Relaxed structures from a DFT study of Ag at the coherent interface of Ir(111) with Ru(0001)

They can include metastable forms and reference structures, such as a clean host or a free molecule. Learned potentials proposed many of the starting structures, and made any amorphous part.

A periodic cell (AgIr71Ru48), relaxed in r2SCAN with the first 24 atoms held:
120
Lattice="8.1561 4.7089 0 -8.1561 4.7089 0 0 0 21.8295" pbc="T T T"
Ru -1.365 2.355 18.34
Ru 1.353 2.355 18.34
Ru 4.072 2.355 18.34
Ru -5.443 4.709 18.34
Ru -2.725 4.709 18.34
Ru -0.006 4.709 18.34
Ru 2.713 4.709 18.34
Ru 5.431 4.709 18.34
Ru 8.15 4.709 18.34
Ru -1.365 7.064 18.34
Ru 1.353 7.064 18.34
Ru 4.072 7.064 18.34
Ir -0.006 1.57 20.512
Ir 2.712 1.57 20.512
Ir -4.084 3.924 20.512
Ir -1.365 3.924 20.512
Ir 1.353 3.924 20.512
Ir 4.072 3.924 20.512
Ir 6.791 3.924 20.512
Ir -2.725 6.279 20.512
Ir -0.006 6.279 20.512
Ir 2.713 6.279 20.512
Ir 5.431 6.279 20.512
Ir 1.353 8.633 20.512
Ir 1.356 0.783 0.938
Ir -2.725 3.14 0.932
Ir -0.005 3.139 0.927
Ir 2.713 3.14 0.93
Ir 5.431 3.142 0.938
Ir -4.083 5.495 0.927
Ir -1.365 5.495 0.927
Ir 1.351 5.493 0.938
Ir 4.071 5.494 0.927
Ir 6.792 5.494 0.927
Ir -0.006 7.849 0.93
Ir 2.712 7.848 0.927
Ir -1.363 2.356 3.143
Ir 1.353 2.358 3.144
Ir 4.071 2.352 3.144
Ir -5.445 4.711 3.14
Ir -2.723 4.71 3.143
Ir -0.004 4.71 3.141
Ir 2.717 4.71 3.144
Ir 5.432 4.707 3.14
Ir 8.148 4.71 3.144
Ir -1.363 7.062 3.144
Ir 1.356 7.067 3.144
Ir 4.072 7.064 3.143
Ir -4.103 3.934 5.33
Ir -1.348 3.935 5.331
Ir 5.431 6.257 5.33
Ir -0.019 1.575 5.372
Ir 2.709 1.569 5.361
Ir 1.353 3.926 5.361
Ir 4.073 3.922 5.361
Ir 6.788 3.922 5.361
Ir -2.727 6.265 5.372
Ir -0.005 6.277 5.361
Ir 2.723 6.285 5.372
Ir 1.351 8.635 5.361
Ir 1.353 0.785 7.578
Ag -2.726 3.139 7.6
Ir 0.031 3.139 7.578
Ir 2.712 3.139 7.578
Ir 5.431 3.14 7.578
Ir -4.102 5.525 7.577
Ir -1.347 5.527 7.578
Ir 1.352 5.493 7.577
Ir 4.052 5.461 7.577
Ir 6.808 5.463 7.577
Ir -0.007 7.849 7.578
Ir 2.674 7.848 7.577
Ir -0.004 0.002 9.831
Ir 1.353 2.353 9.831
Ir 4.074 2.355 9.831
Ir -5.43 4.702 9.821
Ir -0.018 4.702 9.822
Ir 2.712 4.711 9.831
Ir 5.432 4.724 9.821
Ir -1.367 7.065 9.831
Ir 1.354 7.062 9.831
Ir -1.341 2.341 9.867
Ir -2.725 4.738 9.867
Ir 4.047 7.049 9.868
Ru -0.007 1.567 12.001
Ru 2.71 1.567 12.002
Ru -4.092 3.925 12.008
Ru -1.364 3.925 12.008
Ru 1.349 3.923 12.003
Ru 4.07 3.924 12.003
Ru 6.787 3.924 12.002
Ru -2.728 6.279 12.001
Ru -0.01 6.276 12.003
Ru 2.708 6.276 12.001
Ru 5.428 6.272 12.008
Ru 1.352 8.632 12.002
Ru -1.368 2.354 14.116
Ru 1.353 2.353 14.11
Ru 4.07 2.355 14.11
Ru -5.444 4.708 14.11
Ru -2.727 4.707 14.116
Ru -0.008 4.708 14.11
Ru 2.709 4.707 14.109
Ru 5.43 4.71 14.11
Ru 8.149 4.707 14.11
Ru -1.367 7.064 14.11
Ru 1.349 7.062 14.109
Ru 4.071 7.063 14.116
Ru -0.007 1.569 16.231
Ru 2.71 1.569 16.232
Ru -4.087 3.924 16.233
Ru -1.366 3.924 16.232
Ru 1.352 3.924 16.232
Ru 4.071 3.923 16.231
Ru 6.788 3.923 16.232
Ru -2.726 6.279 16.231
Ru -0.007 6.278 16.232
Ru 2.71 6.277 16.231
Ru 5.429 6.277 16.233
Ru 1.352 8.633 16.232

A periodic cell (AgIr71Ru48), relaxed in r2SCAN with the first 24 atoms held:
120
Lattice="8.1561 4.7089 0 -8.1561 4.7089 0 0 0 21.8295" pbc="T T T"
Ru -1.365 2.355 18.34
Ru 1.353 2.355 18.34
Ru 4.072 2.355 18.34
Ru -5.443 4.709 18.34
Ru -2.725 4.709 18.34
Ru -0.006 4.709 18.34
Ru 2.713 4.709 18.34
Ru 5.431 4.709 18.34
Ru 8.15 4.709 18.34
Ru -1.365 7.064 18.34
Ru 1.353 7.064 18.34
Ru 4.072 7.064 18.34
Ir -0.006 1.57 20.512
Ir 2.712 1.57 20.512
Ir -4.084 3.924 20.512
Ir -1.365 3.924 20.512
Ir 1.353 3.924 20.512
Ir 4.072 3.924 20.512
Ir 6.791 3.924 20.512
Ir -2.725 6.279 20.512
Ir -0.006 6.279 20.512
Ir 2.713 6.279 20.512
Ir 5.431 6.279 20.512
Ir 1.353 8.633 20.512
Ir 1.353 0.786 0.929
Ir -2.724 3.14 0.93
Ir -0.006 3.14 0.93
Ir 2.714 3.14 0.93
Ir 5.432 3.139 0.93
Ir -4.085 5.495 0.93
Ir -1.365 5.493 0.929
Ir 1.355 5.495 0.93
Ir 4.073 5.495 0.93
Ir 6.791 5.494 0.93
Ir -0.006 7.848 0.93
Ir 2.712 7.849 0.93
Ir -1.365 2.355 3.144
Ir 1.354 2.355 3.141
Ir 4.073 2.355 3.143
Ir -5.44 4.708 3.148
Ir -2.723 4.71 3.141
Ir -0.005 4.71 3.141
Ir 2.711 4.708 3.148
Ir 5.432 4.71 3.141
Ir 8.152 4.71 3.141
Ir -1.365 7.067 3.148
Ir 1.354 7.065 3.143
Ir 4.073 7.064 3.141
Ir -0.005 1.57 5.357
Ir 2.712 1.571 5.36
Ir -4.087 3.925 5.357
Ir -1.365 3.925 5.357
Ir 1.354 3.925 5.357
Ir 4.073 3.924 5.36
Ir 6.79 3.921 5.358
Ir -2.727 6.277 5.36
Ir -0.006 6.277 5.36
Ir 2.713 6.28 5.36
Ir 5.429 6.278 5.357
Ir 1.351 8.632 5.36
Ir -2.744 3.151 7.543
Ir 0.012 3.15 7.542
Ir 6.79 5.472 7.543
Ir 1.342 0.791 7.583
Ir 2.711 3.141 7.575
Ir 5.433 3.139 7.575
Ir -4.086 5.492 7.574
Ir -1.366 5.481 7.583
Ir 1.354 5.492 7.575
Ir 4.082 5.5 7.582
Ir -0.009 7.848 7.574
Ir 2.713 7.85 7.575
Ag -1.366 2.354 9.802
Ir 1.398 2.352 9.824
Ir 4.072 2.353 9.83
Ir -5.443 4.708 9.831
Ir -2.745 4.75 9.824
Ir 0.014 4.749 9.824
Ir 2.711 4.708 9.829
Ir 5.406 4.672 9.825
Ir -1.366 7.065 9.831
Ir 1.352 7.065 9.83
Ir 4.027 7.06 9.824
Ir 0.018 9.38 9.824
Ru 0 1.563 12.035
Ru 2.709 1.567 12.003
Ru -4.076 3.916 11.991
Ru -1.369 3.933 12.036
Ru 1.339 3.916 11.991
Ru 4.068 3.923 12.003
Ru 6.788 3.936 11.992
Ru -2.727 6.277 12.003
Ru -0.01 6.277 12.003
Ru 2.71 6.276 12.002
Ru 5.42 6.272 12.035
Ru 1.351 8.632 12.003
Ru -1.368 2.353 14.107
Ru 1.355 2.354 14.115
Ru 4.069 2.353 14.109
Ru -5.441 4.705 14.108
Ru -2.73 4.711 14.115
Ru -0.005 4.711 14.115
Ru 2.705 4.705 14.107
Ru 5.427 4.704 14.115
Ru 8.149 4.704 14.115
Ru -1.367 7.068 14.108
Ru 1.351 7.062 14.109
Ru 4.066 7.062 14.115
Ru -0.008 1.569 16.232
Ru 2.713 1.568 16.233
Ru -4.086 3.924 16.226
Ru -1.367 3.923 16.232
Ru 1.352 3.924 16.226
Ru 4.068 3.923 16.233
Ru 6.789 3.923 16.226
Ru -2.727 6.28 16.233
Ru -0.007 6.28 16.233
Ru 2.709 6.277 16.233
Ru 5.43 6.278 16.233
Ru 1.354 8.631 16.232

A slab (AgIr71Ru48), relaxed in r2SCAN with the first 24 atoms held:
120
Lattice="8.1561 4.7089 0 -8.1561 4.7089 0 0 0 32.53" pbc="T T F"
Ru -1.365 2.354 12.793
Ru 1.354 2.354 12.793
Ru 4.073 2.354 12.793
Ru -5.443 4.709 12.793
Ru -2.724 4.709 12.793
Ru -0.005 4.709 12.793
Ru 2.713 4.709 12.793
Ru 5.432 4.709 12.793
Ru 8.151 4.709 12.793
Ru -1.365 7.063 12.793
Ru 1.354 7.063 12.793
Ru 4.073 7.063 12.793
Ir -0.005 1.57 14.965
Ir 2.713 1.569 14.965
Ir -4.083 3.924 14.965
Ir -1.365 3.924 14.965
Ir 1.354 3.924 14.965
Ir 4.073 3.924 14.965
Ir 6.791 3.924 14.965
Ir -2.724 6.278 14.965
Ir -0.005 6.278 14.965
Ir 2.713 6.278 14.965
Ir 5.432 6.278 14.965
Ir 1.354 8.633 14.965
Ru -0.007 1.569 6.504
Ru 2.712 1.569 6.504
Ru -4.085 3.924 6.504
Ru -1.366 3.923 6.504
Ru 1.353 3.923 6.504
Ru 4.071 3.923 6.504
Ru 6.79 3.923 6.504
Ru -2.725 6.278 6.504
Ru -0.006 6.278 6.504
Ru 2.712 6.278 6.504
Ru 5.431 6.278 6.504
Ru 1.353 8.632 6.504
Ru -1.366 2.354 8.545
Ru 1.353 2.354 8.545
Ru 4.072 2.354 8.545
Ru -5.443 4.708 8.545
Ru -2.725 4.708 8.545
Ru -0.006 4.708 8.545
Ru 2.713 4.708 8.545
Ru 5.431 4.709 8.545
Ru 8.15 4.709 8.545
Ru -1.365 7.063 8.545
Ru 1.353 7.063 8.545
Ru 4.072 7.063 8.545
Ru -0.008 1.568 10.676
Ru 2.711 1.568 10.676
Ru -4.086 3.922 10.676
Ru -1.367 3.923 10.676
Ru 1.351 3.922 10.675
Ru 4.071 3.923 10.676
Ru 6.789 3.923 10.676
Ru -2.727 6.277 10.676
Ru -0.008 6.277 10.676
Ru 2.711 6.277 10.676
Ru 5.429 6.277 10.676
Ru 1.351 8.632 10.676
Ir -1.363 0.787 17.211
Ir 1.357 0.785 17.215
Ir -2.722 3.139 17.211
Ir -0.005 3.14 17.212
Ir 2.715 3.141 17.214
Ir 5.434 3.14 17.214
Ir -4.082 5.495 17.214
Ir -1.363 5.496 17.215
Ir 1.356 5.495 17.214
Ir 4.073 5.494 17.215
Ir -0.004 7.849 17.214
Ir 2.715 7.849 17.214
Ir -0.002 0.004 19.427
Ir -4.079 2.355 19.427
Ir -1.362 2.357 19.435
Ir 1.355 2.355 19.427
Ir 4.076 2.356 19.426
Ir -5.434 4.707 19.439
Ir -2.719 4.711 19.427
Ir -0.004 4.71 19.427
Ir 2.71 4.707 19.439
Ir 5.435 4.713 19.427
Ir -1.362 7.072 19.439
Ir 1.357 7.066 19.426
Ir -2.72 1.573 21.657
Ir -0.003 1.572 21.659
Ir 2.714 1.577 21.657
Ir -4.083 3.927 21.652
Ir -1.362 3.925 21.659
Ir 1.358 3.927 21.652
Ir 4.081 3.926 21.658
Ir 6.794 3.924 21.652
Ir -2.724 6.276 21.657
Ir 0.001 6.276 21.657
Ir 2.719 6.286 21.658
Ir 1.351 8.635 21.657
Ir -1.362 0.807 23.876
Ir 1.341 0.797 23.872
Ir -2.704 3.132 23.876
Ir -0.019 3.132 23.876
Ir -5.438 3.152 23.853
Ir 2.713 3.151 23.852
Ir -4.088 5.489 23.852
Ir -1.362 5.478 23.872
Ir 1.364 5.489 23.852
Ir 4.092 5.505 23.871
Ir -2.711 7.847 23.853
Ir -0.013 7.847 23.852
Ir 1.399 2.353 26.027
Ir 4.076 2.359 26.03
Ir -5.436 4.709 26.033
Ir -2.739 4.749 26.027
Ir 0.016 4.749 26.028
Ir 2.713 4.71 26.032
Ir 5.412 4.677 26.027
Ir -1.362 7.07 26.033
Ir 1.359 7.066 26.03
Ir 4.034 7.063 26.028
Ir 0.022 9.386 26.027
Ag -1.362 2.357 26.543

A slab (AgIr72Ru48), relaxed in r2SCAN with the first 24 atoms held:
121
Lattice="8.1561 4.7089 0 -8.1561 4.7089 0 0 0 32.53" pbc="T T F"
Ru -1.365 2.354 12.793
Ru 1.354 2.354 12.793
Ru 4.073 2.354 12.793
Ru -5.443 4.709 12.793
Ru -2.724 4.709 12.793
Ru -0.005 4.709 12.793
Ru 2.713 4.709 12.793
Ru 5.432 4.709 12.793
Ru 8.151 4.709 12.793
Ru -1.365 7.063 12.793
Ru 1.354 7.063 12.793
Ru 4.073 7.063 12.793
Ir -0.005 1.57 14.965
Ir 2.713 1.569 14.965
Ir -4.083 3.924 14.965
Ir -1.365 3.924 14.965
Ir 1.354 3.924 14.965
Ir 4.073 3.924 14.965
Ir 6.791 3.924 14.965
Ir -2.724 6.278 14.965
Ir -0.005 6.278 14.965
Ir 2.713 6.278 14.965
Ir 5.432 6.278 14.965
Ir 1.354 8.633 14.965
Ru -0.007 1.569 6.504
Ru 2.712 1.569 6.504
Ru -4.085 3.924 6.504
Ru -1.366 3.924 6.504
Ru 1.353 3.924 6.504
Ru 4.071 3.924 6.504
Ru 6.79 3.924 6.504
Ru -2.725 6.278 6.504
Ru -0.007 6.278 6.504
Ru 2.712 6.278 6.504
Ru 5.431 6.278 6.504
Ru 1.353 8.633 6.504
Ru -1.365 2.354 8.545
Ru 1.353 2.354 8.545
Ru 4.072 2.354 8.545
Ru -5.443 4.709 8.545
Ru -2.725 4.709 8.545
Ru -0.006 4.709 8.545
Ru 2.713 4.709 8.545
Ru 5.431 4.709 8.545
Ru 8.15 4.709 8.545
Ru -1.365 7.063 8.545
Ru 1.353 7.063 8.545
Ru 4.072 7.063 8.545
Ru -0.008 1.568 10.675
Ru 2.711 1.568 10.675
Ru -4.086 3.923 10.676
Ru -1.367 3.923 10.676
Ru 1.351 3.923 10.676
Ru 4.07 3.923 10.676
Ru 6.789 3.923 10.676
Ru -2.727 6.277 10.675
Ru -0.008 6.277 10.676
Ru 2.711 6.277 10.675
Ru 5.429 6.277 10.675
Ru 1.351 8.632 10.675
Ir 1.356 0.786 17.215
Ir -5.441 3.141 17.214
Ir -2.723 3.141 17.214
Ir -0.003 3.142 17.215
Ir 2.716 3.141 17.214
Ir 5.434 3.141 17.214
Ir -4.081 5.496 17.214
Ir -1.363 5.496 17.214
Ir 1.356 5.496 17.214
Ir 4.074 5.496 17.214
Ir 6.793 5.495 17.215
Ir -0.004 7.849 17.214
Ir -0.003 0.004 19.43
Ir -4.079 2.357 19.432
Ir -1.361 2.357 19.43
Ir 1.356 2.357 19.43
Ir 4.074 2.357 19.432
Ir -5.442 4.713 19.429
Ir -2.72 4.712 19.432
Ir -0.003 4.71 19.429
Ir 2.715 4.712 19.432
Ir 5.437 4.713 19.429
Ir -1.362 7.068 19.432
Ir 1.357 7.068 19.432
Ir -2.724 1.575 21.657
Ir -0.003 1.573 21.658
Ir 2.718 1.575 21.657
Ir -6.8 3.925 21.657
Ir -4.085 3.93 21.652
Ir -1.365 3.929 21.657
Ir 1.359 3.929 21.657
Ir 4.078 3.93 21.653
Ir 6.794 3.926 21.657
Ir -2.722 6.282 21.659
Ir -0.003 6.279 21.652
Ir 2.716 6.282 21.659
Ir -1.359 0.791 23.866
Ir 1.354 0.791 23.866
Ir -5.439 3.147 23.865
Ir -2.716 3.141 23.871
Ir -0.002 3.14 23.866
Ir 2.711 3.141 23.871
Ir 5.433 3.146 23.865
Ir -4.083 5.495 23.866
Ir -1.359 5.498 23.865
Ir 1.353 5.498 23.866
Ir 4.077 5.496 23.865
Ir -0.003 7.859 23.871
Ir -1.394 2.378 26.043
Ir 1.39 2.379 26.043
Ir 4.082 2.357 26.035
Ir -5.435 4.711 26.039
Ir -2.721 4.721 26.035
Ir -0.002 4.719 26.039
Ir 2.717 4.721 26.035
Ir 5.43 4.711 26.038
Ir -1.368 7.064 26.035
Ir 1.363 7.065 26.035
Ir 4.069 7.065 26.035
Ir -0.002 9.385 26.043
Ag -0.002 1.575 28.25

A slab (AgIr72Ru48), relaxed in r2SCAN with the first 24 atoms held:
121
Lattice="8.1561 4.7089 0 -8.1561 4.7089 0 0 0 32.53" pbc="T T F"
Ru -1.365 2.354 12.793
Ru 1.354 2.354 12.793
Ru 4.073 2.354 12.793
Ru -5.443 4.709 12.793
Ru -2.724 4.709 12.793
Ru -0.005 4.709 12.793
Ru 2.713 4.709 12.793
Ru 5.432 4.709 12.793
Ru 8.151 4.709 12.793
Ru -1.365 7.063 12.793
Ru 1.354 7.063 12.793
Ru 4.073 7.063 12.793
Ir -0.005 1.57 14.965
Ir 2.713 1.569 14.965
Ir -4.083 3.924 14.965
Ir -1.365 3.924 14.965
Ir 1.354 3.924 14.965
Ir 4.073 3.924 14.965
Ir 6.791 3.924 14.965
Ir -2.724 6.278 14.965
Ir -0.005 6.278 14.965
Ir 2.713 6.278 14.965
Ir 5.432 6.278 14.965
Ir 1.354 8.633 14.965
Ru -0.007 1.569 6.504
Ru 2.712 1.569 6.504
Ru -4.085 3.924 6.504
Ru -1.366 3.924 6.504
Ru 1.353 3.924 6.504
Ru 4.071 3.924 6.504
Ru 6.79 3.924 6.504
Ru -2.725 6.278 6.504
Ru -0.007 6.278 6.504
Ru 2.712 6.278 6.504
Ru 5.431 6.278 6.504
Ru 1.353 8.633 6.504
Ru -1.365 2.354 8.545
Ru 1.353 2.354 8.545
Ru 4.072 2.354 8.545
Ru -5.443 4.709 8.545
Ru -2.725 4.709 8.545
Ru -0.006 4.709 8.545
Ru 2.713 4.709 8.545
Ru 5.431 4.709 8.545
Ru 8.15 4.709 8.545
Ru -1.365 7.063 8.545
Ru 1.353 7.063 8.545
Ru 4.072 7.063 8.545
Ru -0.008 1.568 10.675
Ru 2.711 1.568 10.675
Ru -4.086 3.923 10.676
Ru -1.367 3.922 10.676
Ru 1.351 3.923 10.675
Ru 4.07 3.922 10.676
Ru 6.789 3.923 10.675
Ru -2.727 6.277 10.675
Ru -0.008 6.277 10.675
Ru 2.711 6.277 10.675
Ru 5.43 6.277 10.675
Ru 1.351 8.632 10.675
Ir -1.364 0.787 17.215
Ir 1.356 0.787 17.214
Ir -5.441 3.141 17.215
Ir -2.723 3.141 17.213
Ir -0.004 3.142 17.215
Ir 2.715 3.142 17.215
Ir 5.434 3.142 17.213
Ir -4.081 5.496 17.215
Ir -1.363 5.496 17.214
Ir 1.356 5.496 17.213
Ir 4.074 5.496 17.214
Ir -0.004 7.85 17.215
Ir -0.002 0.004 19.431
Ir -4.081 2.359 19.431
Ir -1.36 2.357 19.431
Ir 1.357 2.357 19.431
Ir 4.074 2.357 19.431
Ir -5.441 4.713 19.431
Ir -2.722 4.713 19.431
Ir -0.002 4.712 19.431
Ir 2.716 4.712 19.431
Ir 5.435 4.713 19.431
Ir -1.362 7.068 19.431
Ir 1.357 7.069 19.431
Ir -2.725 1.575 21.654
Ir -0.005 1.575 21.658
Ir 2.717 1.575 21.658
Ir -6.8 3.926 21.658
Ir -4.081 3.928 21.66
Ir -1.365 3.931 21.654
Ir 1.356 3.929 21.66
Ir 4.077 3.931 21.654
Ir 6.793 3.928 21.66
Ir -2.719 6.284 21.654
Ir -0.004 6.28 21.654
Ir 2.716 6.28 21.654
Ir -1.359 0.788 23.868
Ir 1.356 0.79 23.867
Ir -5.441 3.149 23.867
Ir -2.717 3.142 23.867
Ir 0.001 3.142 23.867
Ir 2.712 3.143 23.867
Ir 5.43 3.142 23.866
Ir -4.085 5.497 23.867
Ir -1.363 5.499 23.866
Ir 1.356 5.505 23.867
Ir 4.075 5.499 23.866
Ir -0.003 7.857 23.868
Ir -1.369 2.365 26.037
Ir 1.357 2.392 26.044
Ir 4.082 2.364 26.037
Ir -5.412 4.699 26.044
Ir -2.715 4.718 26.036
Ir -0.009 4.718 26.036
Ir 2.723 4.719 26.036
Ir 5.428 4.718 26.035
Ir 8.126 4.699 26.044
Ir -1.362 7.062 26.035
Ir 1.357 7.061 26.037
Ir 4.075 7.062 26.036
Ag 1.357 0.791 28.265

A slab (AgIr71Ru48), relaxed in r2SCAN with the first 24 atoms held:
120
Lattice="8.1561 4.7089 0 -8.1561 4.7089 0 0 0 32.53" pbc="T T F"
Ru -1.365 2.354 12.793
Ru 1.354 2.354 12.793
Ru 4.073 2.354 12.793
Ru -5.443 4.709 12.793
Ru -2.724 4.709 12.793
Ru -0.005 4.709 12.793
Ru 2.713 4.709 12.793
Ru 5.432 4.709 12.793
Ru 8.151 4.709 12.793
Ru -1.365 7.063 12.793
Ru 1.354 7.063 12.793
Ru 4.073 7.063 12.793
Ir -0.005 1.57 14.965
Ir 2.713 1.569 14.965
Ir -4.083 3.924 14.965
Ir -1.365 3.924 14.965
Ir 1.354 3.924 14.965
Ir 4.073 3.924 14.965
Ir 6.791 3.924 14.965
Ir -2.724 6.278 14.965
Ir -0.005 6.278 14.965
Ir 2.713 6.278 14.965
Ir 5.432 6.278 14.965
Ir 1.354 8.633 14.965
Ru -0.007 1.569 6.504
Ru 2.712 1.569 6.504
Ru -4.084 3.924 6.504
Ru -1.366 3.923 6.504
Ru 1.353 3.924 6.504
Ru 4.072 3.923 6.504
Ru 6.79 3.923 6.504
Ru -2.725 6.278 6.504
Ru -0.006 6.278 6.504
Ru 2.712 6.278 6.504
Ru 5.431 6.278 6.504
Ru 1.353 8.633 6.504
Ru -1.365 2.354 8.545
Ru 1.354 2.354 8.545
Ru 4.072 2.354 8.545
Ru -5.443 4.709 8.545
Ru -2.725 4.709 8.545
Ru -0.006 4.709 8.545
Ru 2.713 4.709 8.545
Ru 5.431 4.709 8.545
Ru 8.15 4.709 8.545
Ru -1.365 7.063 8.545
Ru 1.353 7.063 8.545
Ru 4.072 7.063 8.545
Ru -0.008 1.568 10.676
Ru 2.711 1.568 10.675
Ru -4.086 3.922 10.676
Ru -1.367 3.923 10.676
Ru 1.351 3.923 10.675
Ru 4.07 3.923 10.675
Ru 6.789 3.923 10.675
Ru -2.727 6.277 10.676
Ru -0.008 6.277 10.675
Ru 2.711 6.277 10.676
Ru 5.429 6.277 10.676
Ru 1.352 8.632 10.675
Ir -2.722 3.139 17.215
Ir -0.002 3.139 17.21
Ir 2.715 3.139 17.215
Ir 5.434 3.143 17.221
Ir -6.797 5.492 17.221
Ir -4.082 5.495 17.21
Ir -1.363 5.495 17.21
Ir 1.353 5.492 17.221
Ir 4.074 5.493 17.21
Ir 6.795 5.493 17.21
Ir -0.003 7.848 17.215
Ir 2.714 7.848 17.21
Ir -4.08 2.355 19.431
Ir -1.361 2.355 19.43
Ir 1.357 2.357 19.431
Ir 4.075 2.353 19.43
Ir -5.441 4.71 19.428
Ir -2.72 4.71 19.43
Ir -0.001 4.71 19.428
Ir 2.72 4.71 19.431
Ir 5.435 4.707 19.428
Ir 8.152 4.71 19.43
Ir -1.36 7.062 19.431
Ir 1.359 7.066 19.431
Ir -4.11 3.942 21.621
Ir -1.331 3.941 21.621
Ir 5.436 6.243 21.621
Ir -0.015 1.577 21.668
Ir 2.716 1.574 21.661
Ir 1.361 3.923 21.662
Ir 4.073 3.921 21.662
Ir -2.721 6.263 21.668
Ir -0.001 6.282 21.662
Ir 2.73 6.286 21.668
Ir -1.358 8.63 21.661
Ir 1.353 8.632 21.662
Ag -2.721 3.138 23.837
Ir 1.354 0.787 23.867
Ir 0.025 3.143 23.879
Ir 2.718 3.137 23.876
Ir -4.094 5.515 23.88
Ir -1.344 5.514 23.879
Ir 1.362 5.496 23.868
Ir 4.064 5.47 23.878
Ir 6.807 5.47 23.88
Ir -2.72 7.843 23.867
Ir -0.003 7.849 23.876
Ir 2.69 7.849 23.878
Ir 1.357 2.366 26.047
Ir -5.417 4.696 26.034
Ir -0.022 4.696 26.036
Ir 2.728 4.705 26.046
Ir 5.436 4.734 26.034
Ir 8.145 4.705 26.046
Ir -4.087 7.056 26.046
Ir -1.351 7.056 26.047
Ir 1.36 7.074 26.046
Ir -1.335 2.34 26.07
Ir -2.72 4.738 26.07
Ir 4.051 7.048 26.072

A slab (AgIr72Ru48), relaxed in r2SCAN with the first 24 atoms held:
121
Lattice="8.1561 4.7089 0 -8.1561 4.7089 0 0 0 32.53" pbc="T T F"
Ru -1.365 2.354 12.793
Ru 1.354 2.354 12.793
Ru 4.073 2.354 12.793
Ru -5.443 4.709 12.793
Ru -2.724 4.709 12.793
Ru -0.005 4.709 12.793
Ru 2.713 4.709 12.793
Ru 5.432 4.709 12.793
Ru 8.151 4.709 12.793
Ru -1.365 7.063 12.793
Ru 1.354 7.063 12.793
Ru 4.073 7.063 12.793
Ir -0.005 1.57 14.965
Ir 2.713 1.569 14.965
Ir -4.083 3.924 14.965
Ir -1.365 3.924 14.965
Ir 1.354 3.924 14.965
Ir 4.073 3.924 14.965
Ir 6.791 3.924 14.965
Ir -2.724 6.278 14.965
Ir -0.005 6.278 14.965
Ir 2.713 6.278 14.965
Ir 5.432 6.278 14.965
Ir 1.354 8.633 14.965
Ag 8.147 4.707 4.274
Ru -0.007 1.589 6.504
Ru 2.714 1.57 6.5
Ru -4.088 3.925 6.502
Ru -1.367 3.921 6.502
Ru 1.353 3.92 6.502
Ru 4.073 3.925 6.502
Ru 6.772 3.913 6.505
Ru -2.723 6.279 6.502
Ru -0.007 6.276 6.499
Ru 2.709 6.279 6.502
Ru 5.429 6.279 6.499
Ru 1.37 8.623 6.504
Ru -1.37 2.36 8.548
Ru 1.358 2.36 8.548
Ru 4.069 2.353 8.54
Ru -5.436 4.71 8.549
Ru -2.725 4.708 8.543
Ru -0.006 4.711 8.54
Ru 2.712 4.708 8.543
Ru 5.424 4.71 8.548
Ru 8.149 4.708 8.543
Ru -1.368 7.056 8.548
Ru 1.356 7.056 8.548
Ru 4.074 7.062 8.54
Ru -0.008 1.569 10.669
Ru 2.71 1.568 10.676
Ru -4.086 3.922 10.675
Ru -1.366 3.923 10.675
Ru 1.35 3.923 10.675
Ru 4.07 3.922 10.675
Ru 6.788 3.922 10.67
Ru -2.727 6.278 10.675
Ru -0.008 6.278 10.676
Ru 2.712 6.278 10.675
Ru 5.43 6.277 10.676
Ru 1.352 8.631 10.669
Ir 1.355 0.785 17.214
Ir -2.722 3.14 17.214
Ir -0.004 3.14 17.214
Ir 2.715 3.14 17.214
Ir 5.434 3.14 17.214
Ir -4.082 5.494 17.215
Ir -1.363 5.495 17.214
Ir 1.356 5.495 17.214
Ir 4.075 5.494 17.214
Ir 6.793 5.494 17.214
Ir -0.004 7.849 17.214
Ir 2.715 7.849 17.214
Ir -0.002 0.001 19.431
Ir -4.081 2.356 19.43
Ir -1.362 2.356 19.431
Ir 1.357 2.356 19.431
Ir 4.076 2.356 19.43
Ir -5.439 4.71 19.431
Ir -2.721 4.71 19.431
Ir -0.002 4.71 19.43
Ir 2.716 4.71 19.431
Ir 5.435 4.71 19.431
Ir -1.362 7.064 19.431
Ir 1.357 7.064 19.431
Ir -2.721 1.57 21.658
Ir -0.003 1.57 21.657
Ir 2.716 1.57 21.658
Ir -4.081 3.925 21.658
Ir -1.362 3.925 21.658
Ir 1.357 3.925 21.658
Ir 4.075 3.925 21.658
Ir 6.794 3.925 21.657
Ir -2.721 6.279 21.658
Ir -0.003 6.279 21.658
Ir 2.716 6.279 21.658
Ir 1.357 8.634 21.657
Ir -1.362 0.786 23.866
Ir 1.357 0.786 23.866
Ir -5.44 3.14 23.865
Ir -2.721 3.14 23.865
Ir -0.002 3.14 23.865
Ir 2.717 3.14 23.865
Ir 5.435 3.14 23.865
Ir -4.08 5.495 23.865
Ir -1.362 5.494 23.865
Ir 1.357 5.494 23.865
Ir 4.076 5.495 23.865
Ir -0.002 7.849 23.866
Ir -0.002 0.001 26.035
Ir -4.08 2.355 26.036
Ir -1.361 2.356 26.036
Ir 1.357 2.356 26.036
Ir 4.076 2.355 26.036
Ir -5.439 4.71 26.036
Ir -2.721 4.71 26.036
Ir -0.002 4.71 26.036
Ir 2.717 4.71 26.036
Ir 5.435 4.71 26.036
Ir -1.362 7.064 26.036
Ir 1.357 7.064 26.036
